DFT results

We ran r2SCAN+SOC on Ta2WAl (space group P4/mmm) and found that its volume is 16.8 Å³/atom.

When Hf2Fe7 (space group C2/m) is calculated with PBEsol, the density is 10.63 g/cm³, the mean distance to the nearest neighbour is 2.488 Å, the lattice constant a is 4.747 Å, the lattice constant b is 8.228 Å, the lattice constant c is 6.190 Å and the β of the conventional cell is 104.9 °.

We ran LAK on CrRu5 (space group #123) (remark: doubtful: it includes the strain energy of another functional's geometry) and found that its formation energy is 0.25 eV/atom.

When Y5C (space group #166) is calculated with PBEsol, the volume is 26.8 Å³/atom.